DFT results

Task: estimate the transition-state theory on r2SCAN+rVV10 result for MoCl5 adsorbed on a full inhibitor layer of (3-aminopropyl)triethoxysilane (bound by APTES → SiC7H18NO2* + C2H5O*; 1.3 per nm²), less one molecule per cell, on clean W(110) (1.48 nm² cell) (remark: not checked against measurements; with estimated vibrations).
Answer: Arrhenius activation energy for molecular desorption (400 °C) 7.04 eV, log10 A (s⁻¹), molecular desorption, 400 °C 18.7, base-10 logarithm of the rate constant for desorption of the intact molecule in s⁻¹ at 250 °C -49.2, base-10 logarithm of the rate constant for desorption of the intact molecule in s⁻¹ at 400 °C -34.1 and base-10 logarithm of the rate constant for desorption of the intact molecule in s⁻¹ at 550 °C -24.5

Q: What does transition-state theory on HSE06-D3(BJ)//r2SCAN+rVV10 give for B2H6 adsorbed on amorphous HfO2 with 6.7 OH per 100 Å² of surface (1.19 nm² cell) (remark: not checked against measurements; one patch of a glass that a learned potential made)?
A: The Arrhenius activation energy for molecular desorption (250 °C) is 0.53 eV, the base-10 logarithm of the rate constant for desorption of the intact molecule in s⁻¹ at 150 °C is 8.9, the base-10 logarithm of the rate constant for desorption of the intact molecule in s⁻¹ at 250 °C is 10.2, the base-10 logarithm of the rate constant for desorption of the intact molecule in s⁻¹ at 350 °C is 11.0 and the base-10 logarithm of the rate constant for desorption of the intact molecule in s⁻¹ at 450 °C is 11.5.

Q: What does transition-state theory on optB88-vdW//r2SCAN+rVV10 give for RuO4 adsorbed on a full inhibitor layer of methanesulfonic acid (bound by MeSO3H → CH3SO3* + ½ H2; 5.6 per nm²), less one molecule per cell, on TiN(100) (clean surface) (1.78 nm² cell) (remark: not checked against measurements; with estimated vibrations)?
A: The Arrhenius activation energy for molecular desorption (250 °C) is 4.01 eV, the base-10 logarithm of the rate constant for desorption of the intact molecule in s⁻¹ at 150 °C is -30.9, the base-10 logarithm of the rate constant for desorption of the intact molecule in s⁻¹ at 250 °C is -21.8 and the base-10 logarithm of the rate constant for desorption of the intact molecule in s⁻¹ at 350 °C is -15.6.

Task: estimate the transition-state theory on ωB97M-V//r2SCAN+rVV10 result for tricarbonyl(trimethylenemethane)ruthenium adsorbed on a full inhibitor layer of benzoic acid (bound by PhCOOH + OH* → C7H5O2* + H2O; 3.4 per nm²), less one molecule per cell, on amorphous SiO2 with 4.1 OH per 100 Å² of surface (1.45 nm² cell) (remark: not checked against measurements; one patch of a glass that a learned potential made; the slab has a lower form; with estimated vibrations).
Answer: Arrhenius activation energy for molecular desorption (250 °C) 0.78 eV, base-10 logarithm of the rate constant for desorption of the intact molecule in s⁻¹ at 150 °C 8.3, base-10 logarithm of the rate constant for desorption of the intact molecule in s⁻¹ at 250 °C 10.1 and base-10 logarithm of the rate constant for desorption of the intact molecule in s⁻¹ at 350 °C 11.2